Computed values

According to GGA-PBE, the (110) CaHF surface (F-43m) (9.5 Å thick film) (remark: doubtful: it includes the strain energy of another functional's geometry) has a surface energy of 0.54 J/m2.